DFT results

According to r2SCAN, an O vacancy near the interface of amorphous SiO2 on amorphous InGaZnO4 (model 2) (1.8 Å into the amorphous SiO2 from interface 1, total charge 0, reaction: Si-Si + HCl → Si-Cl + H-Si) (remark: one path at one site in one model; may include a change elsewhere in the stack; not checked against measurements) has an energy change from the isolated neutral site and gaseous HCl to the initial state of 0.82 eV, a relative energy of the transition state (zero: separated neutral site and HCl gas molecule) of 1.15 eV and a ΔE_FS vs. neutral site + HCl(g) of -2.42 eV.